| Formula | Theory | Work of interfacial separation [J/m²] | Shortest interatomic distance across the interface [Å] | Interface dipole Δ [eV] |
|---|---|---|---|---|
| Ba$_{3}$Nb$_{2}$O$_{8}$(01-12) on a Bi$_{2}$O$_{2}$S(110) substrate | r²SCAN+rVV10 | 0.730 | 2.34 | -0.579 |